Benchmark for Nb2InC MAX phase (P63/mmc)

### Superconducting temperature
| source | value | notes |
|---|---|---|
| r2SCAN, by McMillan's formula | 0.37 K | calculated |
| r2SCAN meta-GGA | 0.33 K | calculated |
| r2SCAN, by Allen and Dynes formula | 0.38 K | calculated |
| isotropic Eliashberg theory in r2SCAN | 0.3 K | calculated |
| anisotropic Eliashberg theory in r2SCAN | 0.4 K | calculated |
| isotropic Eliashberg theory in PBEsol | 0 K | calculated |
| anisotropic Eliashberg theory in PBEsol | 0 K | calculated |
| lab | 7.5 K | - |

### Lattice constant a
| source | value | notes |
|---|---|---|
| r2SCAN meta-GGA | 3.182 Å | calculated |
| DFT (PBE) | 3.19 Å | calculated |
| DFT (PBEsol) | 3.158 Å | calculated |
| lab | 3.17 Å | MAX phase |

### Density
| source | value | notes |
|---|---|---|
| DFT (PBE) | 8.133 g/cm³ | calculated |
| DFT-LDA | 8.56 g/cm³ | calculated |
| r2SCAN meta-GGA | 8.21 g/cm³ | calculated |
| DFT (PBEsol) | 8.381 g/cm³ | calculated |
| r2SCAN+rVV10 | 8.28 g/cm³ | calculated |
| lab | 8.29 g/cm³ | X-ray diffraction |

### Lattice constant c
| source | value | notes |
|---|---|---|
| DFT (PBEsol) | 14.33 Å | calculated |
| DFT (PBE) | 14.49 Å | calculated |
| r2SCAN meta-GGA | 14.45 Å | calculated |
| lab | 14.37 Å | - |

### Band gap
| source | value | notes |
|---|---|---|
| revPBE | 0.00 eV | calculated |
| LAK | 0.00 eV | calculated |
| TPSS | 0.00 eV | calculated |
| vdW-DF-cx | 0.00 eV | calculated |
| DFT (PBE) | 0.00 eV | calculated |
| HSE06 hybrid DFT | 0.00 eV | calculated |
| DFT-LDA | 0.00 eV | calculated |
| MS-PBEl | 0.00 eV | calculated |
| DFT (PBEsol) | 0.00 eV | calculated |
| rev-vdW-DF2 | 0.00 eV | calculated |
| optB86b-vdW | 0.00 eV | calculated |
| r2SCAN meta-GGA | 0.00 eV | calculated |
| r2SCAN+rVV10 | 0.00 eV | calculated |
| revTPSS | 0.00 eV | calculated |
| lab | 0 eV | a metal, no gap |